compound & symmetry & case & method & wave-like tunneling fraction of the lattice thermal conductivity at 300 K from the Boltzmann transport equation in r2SCAN with the mass of one element altered [%] & Γ_4ph/Γ_total of heat-carrying phonons at 300 K (r2SCAN, BTE, mass of one element changed) [%] & phonon MFP at 50% κL accumulation at 300 K from the r2SCAN BTE with the atomic mass of one element modified [nm] & a-axis lattice thermal conductivity κ_lat at 300 K with mass substitution on one element (r2SCAN, phonon BTE) [W/(m·K)] & r2SCAN lattice thermal conductivity κ_lat in the b direction at 300 K from the Boltzmann transport equation with one element's mass altered [W/(m·K)] & c-axis lattice thermal conductivity at 300 K from the Boltzmann transport equation in r2SCAN with the atomic mass of one element altered [W/(m·K)] \\
\hline
WScO4 & C2/m & temperature: 300, mass of: Sc, mass: 27.0 & Boltzmann equation in r²SCAN, with Sc's mass set to 27 & 3.72 & 4.3 & 33.9 & 11.53 & 23.37 & 10.71 \\